Computed values

crystal & system & theory & remark & result \\
\hline
Mg-doped anatase TiO$_{2}$ with 1 Mg substituting for Ti and 1 oxygen vacancy per 16 formula units & lowest arrangement found, stress-free, space group Pm, the ideal anatase cell's axes a ≤ b, single domain at 0 K and fixed strain & DFT (LDA) & the same calculation in r2SCAN+rVV10 missed its lab check; the cell is polar, so this may be a frozen ferroelectric's response & mean static permittivity 39.2; static permittivity along a 46.7; static permittivity along b 47.8; static permittivity along c 23.2 \\
HfO$_{2}$, tetragonal, S.G. P42/nmc, 25% of cation sites occupied by Sn & stress-free, one quasi-random Hf24Sn8O64 cell & hybrid DFT (HSE06) & the same calculation in r2SCAN+rVV10 missed its lab check; the tetragonal cell is distorted, and is tetragonal only on average & mean static permittivity (at fixed strain) 35.9; lowest principal static permittivity (at fixed strain) 15.9; middle principal static permittivity (at fixed strain) 35.3; highest principal static permittivity (at fixed strain) 56.5 \\
HfO$_{2}$:Eu (Pca2₁, 12.5% cation-site substitution, 3.12% of O sites vacant for charge balance) & stress-free, one quasi-random Hf28Eu4O62 cell & DFT (LDA) & - & mean static permittivity (at fixed strain) 22.7; static permittivity along the long axis a (at fixed strain) 20.0; static permittivity along b (at fixed strain) 23.3; static permittivity along the polar axis c (at fixed strain) 24.8 \\
In/Sb co-substituted rutile TiO$_{2}$ (2 In and 2 Sb per 8 f.u., each replacing one Ti) & lowest arrangement found, stress-free, space group Cm, the ideal rutile cell's axes a ≤ b, single domain at 0 K and fixed strain & DFT-PBEsol & the same calculation in r2SCAN+rVV10 missed its lab check; a very soft mode makes the permittivity uncertain along one axis; functionals disagree over twofold along one direction; functionals disagree on whether it's polar; the cell is polar, so this may be a frozen ferroelectric's response; undoped rutile TiO2 comes out much too soft & mean static permittivity 108; static permittivity along a 23.9; static permittivity along b 23.9; static permittivity along c 276 \\
polar orthorhombic (Pca21) Hf0.5Zr0.5O2 with Ce on 12.5% of the cation sites & (001) film at 0% biaxial strain, one quasi-random Hf14Zr14Ce4O64 cell & DFT (r2SCAN) & not checked against measurements & mean static permittivity (at fixed strain) 26.3; static permittivity normal to the film (at fixed strain) 28.5; mean optical permittivity 5.15; static permittivity along the long axis a (at fixed strain) 22.6; static permittivity along b (at fixed strain) 27.9; static permittivity along the polar axis c (at fixed strain) 28.5 \\
ZrO$_{2}$:Si in the polar orthorhombic phase at 12.5% cation substitution, the dopants filling adjacent (100) cation planes in turn & stress-free, Zr28Si4O64 cell & DFT (LDA) & - & mean static permittivity (at fixed strain) 28.3; static permittivity along the long axis a (at fixed strain) 20.4; static permittivity along b (at fixed strain) 27.7; static permittivity along the polar axis c (at fixed strain) 36.7 \\
tetragonal (P42/nmc) Hf0.5Zr0.5O2 with Ca on 6.25% of the cation sites and compensating vacancies on 3.12% of the O sites & clamped to the polar phase's (111) plane at 0% biaxial strain, in its own lowest orientation, one quasi-random Hf15Zr15Ca2O62 cell & DFT (r2SCAN) & the same calculation in r2SCAN+rVV10 missed its lab check; the tetragonal cell is distorted, and is tetragonal only on average & mean static permittivity (at fixed strain) 33.1; static permittivity normal to the film (at fixed strain, with its fourfold axis at about 55° to the film's normal) 33.0; lowest principal static permittivity (at fixed strain) 27.3; middle principal static permittivity (at fixed strain) 35.0; highest principal static permittivity (at fixed strain) 37.1 \\
tetragonal (P42/nmc) HfO2 with Er on 6.25% of the cation sites and compensating vacancies on 1.56% of the O sites & clamped to the polar phase's (001) plane at -2% biaxial strain, in its own lowest orientation, one quasi-random Hf30Er2O63 cell & DFT (LDA) & the same calculation in r2SCAN+rVV10 missed its lab check & mean static permittivity (at fixed strain) 35.0; static permittivity normal to the film (at fixed strain, with its fourfold axis in the film's plane) 41.9; lowest principal static permittivity (at fixed strain) 21.3; middle principal static permittivity (at fixed strain) 37.7; highest principal static permittivity (at fixed strain) 46.0 \\